First-principles data

Crystal & System & Method & Remark & Core-level Co 2p3/2 binding energy (from the Fermi level, calibrated to one measured line) [eV] \\
\hline
clean Co(0001) surface & surface Co atom (bonded to 9 Co, and to 2 C of the adsorbate; 0.1 Å above the adsorbate-free surface's top heavy atom) beside intact adsorbed C2H4, at a coverage of 1.19/nm² & RPBE ΔSCF on r2SCAN+rVV10 geometries & its calibration, in a metal, may not carry over; about the mean of a spin-split line & 778.32 \\